DFT results

r2SCAN+rVV10 predicts that one Cl2 molecule in Si₃₂C₁₆O₄₈H₃₂ model of organosilicate glass (SiCOH) in which one bridge in four is CH₂ (at one cell's lowest site, centred 2.84 Å from the nearest atom of the undisturbed glass, closest contact Cl to O 2.66 Å, at rest) (remark: the glass is a bond-switching model; for the intact gas, which may also react with the glass) has a harmonic wavenumber of the guest with the glass held still (highest mode) of 520 cm-1, a harmonic wavenumber of the guest with the glass held still (2nd highest mode) of 110 cm-1, a harmonic wavenumber of the guest with the glass held still (3rd highest mode) of 100 cm-1, a harmonic wavenumber of the guest with the glass held still (4th highest mode) of 90 cm-1, a harmonic wavenumber of the guest with the glass held still (5th highest mode) of 80 cm-1 and a harmonic wavenumber of the guest with the glass held still (6th highest mode) of 60 cm-1.
r2SCAN+rVV10 gives one Xe atom in BPSG (Si₂₈B₆P₄O₇₅ model, Si:B:P = 14:3:2) (at one cell's lowest site, centred 3.08 Å from the nearest atom of the undisturbed glass, closest contact Xe to O 3.29 Å, at rest) (remark: the glass is a bond-switching model) a harmonic wavenumber of the guest with the glass held still (highest mode) of 80 cm-1, a harmonic wavenumber of the guest with the glass held still (2nd highest mode) of 60 cm-1 and a harmonic wavenumber of the guest with the glass held still (3rd highest mode) of 40 cm-1.